Computed values

YV4Cu3O12 in Im-3, neutral Cu vacancy, 40-atom cell / r²SCAN (remark: doubtful) / mean outward NN displacement Δr around the defect: 0.136 Å / maximum atomic displacement in the host lattice: 0.136 Å
Y$_{2}$GaSi$_{2}$ in Immm / r²SCAN / lattice constant a: 4.039 Å / lattice parameter b: 5.871 Å / c-axis lattice parameter: 8.626 Å / crystallographic density D$_{x}$: 4.932 g/cm³ / avg. NN distance r$_{NN}$: 2.688 Å / closest atom–atom distance: 2.394 Å
Sc$_{5}$AsTe$_{5}$ in C2/m / SOGGA / calculated electronic band gap: 0.00 eV
Y$_{2}$Au$_{2}$ZnHg$_{2}$ in Cm / PET-MAD-S 1.6 (machine-learned potential) / transverse acoustic velocity v$_{T}$ in polycrystalline form: 1.490 km s⁻¹ / elastic Debye temperature θ$_{D}$: 179.2 K
La$_{2}$Cu$_{4}$Zn$_{3}$Ga in P$\bar{4}$m2, neutral Ga interstitial, 30-atom cell / TM / density of electronic states g(E) within roughly 0.4 eV on either side of the Fermi level: 0.564 states/eV per atom
Pb$_{4}$SSe$_{2}$Te in P4/mmm, (110) surface, 15.4 Å film / HISS+SOC / calculated electronic band gap: 0.29 eV
Sr$_{3}$Mg$_{9}$Zn$_{2}$ in Immm / r²SCAN / density of electronic states g(E) within roughly 0.4 eV on either side of the Fermi level: 0.540 states/eV per atom
FrOsF6 in R-3, (11-20) surface, 8.1 Å film / HSE06 / largest on-site spin moment: 1.724 Bohr magnetons